First-principles data

According to r2SCAN ΔSCF, an In atom (neighbours O at 2.07, 2.10, 2.13, 2.15 and 2.38 Å; nearest metal Ga at 3.10 Å) in amorphous In-Ga-Zn oxide (In:Ga:Zn = 1:1:2) (defect-free, quenched sample 3) (remark: not checked against measurements; a learned potential made the glass) has a core-level In 3d binding-energy shift (relative to its element's mean in the defect-free film) of 0.10 eV.
At the r2SCAN meta-GGA level, an O atom (bonded to 1 Ga and 3 Zn; 2.78 Å from the defect) at an O vacancy (charge +2; the missing O was bonded to 1 Ga and 2 Zn; nearest metals Zn at 2.5 Å, Zn at 2.5 Å, Ga at 2.9 Å, Ga at 3.1 Å and Ga at 3.4 Å) in amorphous Ga-Zn oxide (Ga:Zn = 1:2) (remark: such values missed their lab check; a learned potential made the glass; includes a lasting rearrangement of the glass) shows a quadrupole coupling C_Q of ¹⁷O of -2.75 MHz and a field-gradient asymmetry η of 0.82.
According to rev-vdW-DF2//r2SCAN+rVV10, atomic hydrogen on an amorphous HfO$_{2}$ surface with 6.7 OH groups per nm² (0.84 adsorbates per nm²) (remark: not checked against measurements; one small patch, and a learned potential made the glass) has an adsorption energy (negative if bound) of -0.75 eV and an adsorption energy (against half a free H2 molecule) of 1.68 eV.
At the rev-vdW-DF2 level, the reaction Ru(dmbd)(CO)2* → Ru(CO)2* + dmbd* on Ru(10-11) (dmbd: 2,3-dimethylbutadiene) (remark: this method puts whole depositions too far uphill) shows a reaction energy (each species adsorbed separately) of -0.46 eV.
At the transition-state theory on r2SCAN+rVV10 level, the reaction Si-O + H2O → Si-OH + H-O of one molecule with one Si-O bond in a-SiO$_{2}$ (normal density, bond-switching model) (single typical site: bond length 1.6 Å, Si under attack with 4 O neighbors, departing O with 2 Si neighbors and a bond angle of 156°) (remark: not checked against measurements; the glass is a bond-switching model; may be several orders of magnitude too high; no tunnelling or back reaction) shows a log10 of the rate constant in s⁻¹ (once the molecule is beside the bond, 25 °C) of -22.3 and a log10 of the rate per bond in s⁻¹ (in equilibrium with the gas at 1 bar, 25 °C) of -22.3.
At the ωB97M-V//r2SCAN+rVV10 level, Zr(NEtMe)4 adsorbed on Si(110), with one H on each top Si atom (undissociated, 0.60 molecules/nm²) (remark: not checked against measurements) shows an adsorption energy (negative if bound) of -0.84 eV.
At the rev-vdW-DF2 level, the bond scission of adsorbed NCCN that gives CCN* and N* on rhodium (211) (remark: not checked against measurements) shows a reaction energy (each species adsorbed separately) of -0.80 eV.
According to binary-encounter-Bethe (BEB) theory on Hartree-Fock orbitals with an ωB97M-V threshold, gaseous MoCl5 (name: molybdenum pentachloride) (remark: not checked against measurements; its ionization threshold is unsure; Hartree-Fock's electronic state may differ from DFT's) has a total electron-impact ionization cross section at 10 eV of 0.0355 Å², a total electron-impact ionization cross section at 12 eV of 0.205 Å², a total electron-impact ionization cross section at 15 eV of 1.69 Å², a total electron-impact ionization cross section at 20 eV of 6.14 Å², a total electron-impact ionization cross section at 30 eV of 12.3 Å² and a total electron-impact ionization cross section at 50 eV of 17.3 Å².
At the PBE0-D3(BJ)//ωB97X-D3(BJ) level, the gas-phase dissociative ionization e⁻ + ScEtCl2 → ScEtCl + Cl⁺ + 2 e⁻ (remark: not checked against measurements) shows a thermochemical threshold energy at 0 K of 18.31 eV.
At the ωB97M-V//ωB97X-D3(BJ) level, the dissociative (e,2e) reaction of gas-phase CH$_{3}$CCl$_{3}$ leading to neutral CH$_{3}$CCl$_{2}$ and the Cl⁺ ion (parent molecule: 1,1,1-trichloroethane) shows a thermochemical threshold energy at 0 K of 16.14 eV.
At the transition-state theory on r2SCAN+rVV10 level, one Cl2 molecule in H-free amorphous silicon oxycarbide with 9 at.% C (Si$_{42}$C$_{10}$O$_{64}$ model) (closest guest–host pair Cl···O at 2.63 Å, in one cell's bottleneck, bounded by a ring of 7 Si plus 7 O and centred 2.24 Å from the nearest atom of the glass without the guest) (remark: not checked against measurements; the glass is a bond-switching model; for the intact gas, which may also react with the glass; uncertain by an order of magnitude or more; a real film may be far more permeable) shows a log10 of the permeability in mol/(m s Pa) (that cell's, dilute gas, 200 °C) of -36.6, a log10 of the permeability in mol/(m s Pa) (that cell's, dilute gas, 400 °C) of -30.6 and a log10 of the permeability in mol/(m s Pa) (that cell's, dilute gas, 900 °C) of -24.4.
At the TASK on r2SCAN geometries level, bulk Ge (Fd-3m) containing Tl_Ge defects at a site fraction of 0.781% (3.4×10²⁰ cm⁻³) (neutral dopants on a regular lattice, r2SCAN cell of the dopant-free crystal, SOC off, L valley used for the CBM) (remark: not checked against measurements) shows a Fermi level below the valence band edge of 0.224 eV and a Fermi level below the conduction band edge of 0.919 eV.
At the rev-vdW-DF2 level, HN(CH3)2 adsorbed on Mo(110) (remark: this method missed its lab check) shows an adsorption energy (negative if bound) of -1.31 eV and a formation energy (against CH4(g), NH3(g) and H2(g)) of 0.58 eV.
According to optB88-vdW//rev-vdW-DF2, the bond scission of adsorbed CH$_{3}$C(CH$_{2}$)OH that gives CH$_{3}$C(CH)OH* and H* on copper (111) (remark: the same calculation in rev-vdW-DF2 missed its lab check) has an activation barrier from the adsorbed reactant of 1.42 eV and an energy of the transition state relative to the gas-phase reactant of 0.75 eV.
At the ωB97M-V//PBE0-D3(BJ) level, the gas-phase reaction [GaEtCl2]2 → 2 GaEtCl2 shows a dissociation enthalpy at 298 K of 107.4 kJ/mol, a Gibbs energy of reaction at 298 K and 1 bar of 48 kJ/mol, a Gibbs energy of reaction at 500 K and 1 bar of 6 kJ/mol and a Gibbs energy of reaction at 700 K and 1 bar of -36 kJ/mol.
At the transition-state theory on optB88-vdW//r2SCAN+rVV10 level, bis(ethylcyclopentadienyl)ruthenium adsorbed on a full inhibitor layer of butanal (bound by butanal → C4H8O*; 0.9 per nm²) on amorphous Si3N4 with 4.3 NH2 and 4.3 NH per nm² (1.16 nm² cell) (remark: not checked against measurements; one patch of a glass that a learned potential made; the slab has a lower form; with estimated vibrations) shows a Arrhenius activation energy of molecular desorption (250 °C) of 1.18 eV, a log10 of the rate constant of molecular desorption in s⁻¹ (150 °C) of 4.2, a log10 of the rate constant of molecular desorption in s⁻¹ (250 °C) of 6.9 and a log10 of the rate constant of molecular desorption in s⁻¹ (350 °C) of 8.7.
At the r2SCAN meta-GGA level, V_O near the a-Al$_{2}$O$_{3}$/β-Ga$_{2}$O$_{3}$($\bar{2}$01) interface (1.4 Å into the amorphous Al2O3 from interface 1, total charge +1, reaction: H in the O vacancy → the vacancy + H on a nearby anion) (remark: one path at one site in one model; the products have a lower arrangement; only H's modes are counted; not checked against measurements) shows a zero-point correction to the forward barrier (with hydrogen) of -0.054 eV, a zero-point correction to the forward barrier (with deuterium) of -0.038 eV, a zero-point correction to the reverse barrier (with hydrogen) of -0.184 eV, a zero-point correction to the reverse barrier (with deuterium) of -0.130 eV, a zero-point correction to the reaction energy (with hydrogen) of 0.129 eV and a zero-point correction to the reaction energy (with deuterium) of 0.092 eV.
At the transition-state theory on ωB97M-V//r2SCAN+rVV10 level, the reaction SnH3* → SnH* + H2(g) (elimination from an adsorbed fragment; the group's H leaves with one of its own H atoms) at the two atoms of one dimer (Ge-SnH3 and Ge-H) on otherwise H-covered Si(001)-2×1 (2.36 nm² cell) (remark: not checked against measurements; a higher saddle may lie on the way; the surface rearranged as it relaxed) shows a log10 of the rate constant of crossing the barrier in s⁻¹ (400 °C) of 1.6, a log10 of the rate constant of crossing the barrier in s⁻¹ (600 °C) of 4.2, a log10 of the rate constant of crossing the barrier in s⁻¹ (800 °C) of 5.8 and a log10 of the rate constant of crossing the barrier in s⁻¹ (1000 °C) of 6.9.
At the r2SCAN-D4//ωB97X-D3(BJ) level, the gas-phase dissociation MoCl5(NMe3) → MoCl5 + NMe3 (remark: not checked against measurements) shows a bond dissociation energy at 0 K of 0.84 eV.
According to HSE06 hybrid DFT, interstitial Mg (Mg$_{\mathrm{i}}$) in Si$_{2}$CN$_{4}$ (space group Aea2, no. 41) (remark: a lower state may be missing; the carriers may be the host's own; a charge may not be stable; this method missed its lab check on levels) has a zero phonon line (hole capture at charge +1) of 3.17 eV, a relaxation energy (hole capture at charge +1) of 2.22 eV, a mean phonon energy (hole capture at charge +1) of 104 meV, a lower bound on the Huang Rhys factor (hole capture at charge +1) of 21.2 and a classical barrier to nonradiative capture (hole capture at charge +1) of 0.10 eV.
At the HSE06 hybrid DFT level, oxygen vacancy near the a-Al$_{2}$O$_{3}$/a-InGaZn$_{4}$O$_{7}$ interface (distance from interface 2 into the amorphous InGaZn$_{4}$O$_{7}$: 0.2 Å) (remark: one site in one model; the glass itself may hold the carrier; a lower structure may be missing; this method missed its lab check) shows a transition level above valence band of amorphous InGaZn4O7 (+2/0) of 2.40 eV.
According to TASK, a Si vacancy near the interface of SiO2 on Si(001) under 1.5% biaxial compression (7.7 Å into the Si from interface 1, at a site bonded to 4 Si) (remark: one site in one model; shallow levels aren't counted) has a stable charge with the Fermi level at the VBM of Si of 0.00 e and a stable charge with the Fermi level at the CBM of Si of -2 e.
At the rev-vdW-DF2 level, the reaction Zn(C2H5)2* → Zn(C2H5)* + C2H5* on Ir(111) (remark: this method puts whole depositions too far uphill) shows a reaction energy (each species adsorbed separately) of -0.72 eV.
According to HSE06-D3(BJ)//r2SCAN+rVV10, the reaction SiH3CH3(g) → SiH2CH3* + H* (dissociative adsorption) at the two atoms of one dimer (bare Si and bare Si) on clean Si(001)-2×1 with one Ga atom at the nearest top-layer site of the same type, not bonded to the site (slab model with a 2.36 nm² lateral cell) (remark: not checked against measurements) has an adsorption energy before reaction (negative if bound) of -0.62 eV and a reaction energy (from the separated reactants to the product) of -2.49 eV.